DFT results

Formula & System & Theory & Remark & Energy of the transition state relative to the gas-phase reactant [eV] \\
\hline
MoCl$_5$(a) → MoCl$_4$(a) + Cl(a) on the Mo(110) surface with a preadsorbed aluminum density of 14.3 atoms/nm² & 1.12 nm² cell & RPBE//rev-vdW-DF2 & the top lies below the separated reactants or products & -2.59 \\